{"compound": "N2H4* → 2 NH2* on C6H6-precovered Mo(110) (1.1 C6H6/nm²)", "system": "in-plane cell area 1.75 nm²", "method": "r²SCAN+rVV10//rev-vdW-DF2", "remark": "the same calculation in rev-vdW-DF2 missed its lab check on clean surfaces' barriers; the clean surface's cell may differ in width", "change in transition-state energy from the clean surface, with both energies relative to the gas [eV]": 0.38}